Compound & Symmetry & System & Theory & EA [eV] & measured \\
\hline
1T-hafnium(IV) sulfide & P-3m1 & two-dimensional crystal, thickness of 2 layers & DFT-PBE & 5.28 & - \\
stishovite (SiO2) & P42/mnm & (100) surface, 8.5 Å film & DFT (LDA) & 4.22 & SiO2 (phase not stated): electron affinity = 0.9 eV \\
zinc silicon nitride(11-20) surface & R3m & 4.6 Å thin film & optB88-vdW & 4.56 & - \\
MgAgAs-type ScAuSn(110) surface & - & 9.2 Å thin film & DFT-HSE06 & 3.87 & - \\
In$_4$P$_2$AsSb(010) surface & Cm & 8.7 Å thin film & DFT-PBE & 4.02 & - \\
layered hexagonal aluminium nitride(11-20) surface & - & 6.6 Å thin film & DFT-HSE06 & 2.54 & AlN (P63mc): electron affinity = 1.9 eV \\
Ge$_2$Al$_2$Se$_5$ & P-3m1 & two-dimensional crystal, thickness of 2 layers & rVV10 & 5.30 & - \\
SnS2 & - & sheet & DFT-PBEsol & 5.20 & - \\
Pb$_4$Se$_3$Te(100) surface & C2/m & 21.4 Å thin film & HSEsol & 4.49 & - \\
Sc4SeTe5 & Cm & sheet, 1 layer & rev-vdW-DF2 & 5.08 & - \\
AuAlS$_3$(010) surface & Cc & 16.9 Å thin film & DFT-PBE & 5.65 & - \\
chalcopyrite copper indium selenide(110) surface & - & 4.1 Å thin film & DFT-PBE & 4.09 & CuInSe2 (I-42d): electron affinity = 4.58 eV \\